Simulation summary

| Crystal | Space group | Functional | Result |
|---|---|---|---|
| LaAuTeS | Pbcm, no. 57 | r2SCAN+rVV10 | calculated minimum direct band gap with spin-orbit coupling 0.92 eV |
| La3Ni2 | C2/m | r2SCAN | stiffness coefficient c44 13.2 GPa; stiffness coefficient c55 7.6 GPa; stiffness coefficient c66 10.5 GPa; stiffness coefficient c15 8.3 GPa; stiffness coefficient c25 0.1 GPa; stiffness coefficient c35 -0.9 GPa |
| KAgMoCl₆ | P3̄1c, no. 163 | r2SCAN+U+rVV10 | electron effective mass m* 1.30 m0 |
| MnNi₆Al₅ | Cmmm, no. 65 | r2SCAN | ⟨q_Bader⟩(Mn) 0.59 e; ⟨q_Bader⟩(Ni) -1.64 e; ⟨q_Bader⟩(Al) 1.85 e |